Calculated properties

At the PBEsol, on the structure from rev-vdW-DF2, of the electrons alone level, Ca₂TlSbTe₄ [Cmmm] shows a n_PBEsol of 4.424 and a PBEsol birefringence of 0.187.